According to r2SCAN+rVV10, the reaction SbH3(g) → SbH2* + H* (dissociative adsorption) at two neighbouring atoms of a step's edge (bare Si and bare Si) on otherwise H-passivated Si(001)-2×1 surface with non-rebonded SB steps (4.73 nm² cell) has a length of the new Sb-Si bond in the product of 2.62 Å and a length of the new H-Si bond in the product of 1.50 Å.